| Crystal | Space group | Theory | Result |
|---|---|---|---|
| VFeRuAl | P4/nmm | r²SCAN | density 7.90 g/cm^3; energy relative to competing phases 29 meV/atom; cohesive energy per atom 5.28 eV atom⁻¹ |
| triclinic TlSn30TcSe32 (thallium tin technetium selenide) | No. 1 | r2SCAN+rVV10 | maximum local magnetic moment 2.64 μB; net magnetization 0.00 T; min(E_non-FM) − E_FM -5 meV per magnetic atom |